1. NaAuAs (P63/mmc): DFT-r2SCAN DOS near EF (about ±0.2 eV) 0.558 states/eV per atom
2. InNaO (P4/mmm): MACE-MPA-0 (machine-learned potential) G_Hill 37.90 GPa, Hill-averaged Young's modulus 94.29 GPa, maximum zone-centre phonon frequency ω_max of the modelled cell 375.7 cm^-1, Poisson's ratio (Hill) 0.244, longitudinal sound velocity vl (polycrystalline) 4.691 km s⁻¹, aggregate shear-wave velocity VS 2.730 km s⁻¹
3. NbSTe (F-43m): DFT-PBE V/N 25 Å³/atom
4. WReO6 (P4/mmm): DFT-PBEsol θD from elastic constants 592.3 K
5. NbMo3Se2Te6 (Imm2): rVV10 (remark: doubtful) DOS near EF (about ±0.4 eV) 0.336 states/eV per atom
6. CrFeB8 (P2/m), +3% uniaxial strain along [100]: MACE-MPA-0 (machine-learned potential) total energy per atom referenced to zero strain 8.750 meV per atom, axial stress under uniaxial loading (tensile positive) 12.52 GPa
7. YBiCr2O6 (R3), +2.4% equibiaxial strain in (0001): WC maximum local spin moment 2.844 μB
8. zinc-blende GaN: DFT (LDA) hole eff. mass (directional harmonic avg.) 0.362 m0 [lab value: GaN (wurtzite, P63mc): hole mass = 0.8 m_e]
9. Nb4AsP3 (C2): DFT-PBE E_f -0.9 eV/atom
10. GdLaPd4 (F-43m): DFT-r2SCAN (remark: doubtful: it includes the strain energy of another functional's geometry) E_f -0.8 eV/atom
11. TaNb2V2N5 (R3m), external pressure of 8 GPa: WC DOS near EF (about ±0.2 eV) 0.616 states/eV per atom
12. Al4Te2SeS (P3m1), -1.5% equibiaxial strain in (0001): PBE+D3(BJ) (remark: without LO-TO splitting) highest-frequency Γ mode without LO–TO splitting 458 cm^-1
13. sphalerite-type CdTe, uniaxially strained by -0.5% along [111]: DFT-HSE06 computed bandgap 1.4 eV [lab value: unstrained CdTe (zinc blende, F-43m): band gap = 1.5 eV]
14. Zn2SbBr (R-3m): DFT-r2SCAN DOS near EF (about ±0.2 eV) 0.238 states/eV per atom, average band velocity magnitude at EF 8.176 10⁵ m/s
15. ScInN2 (C2/m), +1.6% biaxial strain in the (001) plane: WC hole eff. mass (directional harmonic avg.) 0.546 m0
16. TiZr2Ta5Si4 (Cmm2), -2% uniaxial strain along [010]: DFT (LDA) DOS near EF (about ±0.4 eV) 0.574 states/eV per atom, total energy per atom referenced to zero strain 6.008 meV per atom, axial stress under uniaxial loading (tensile positive) -6.373 GPa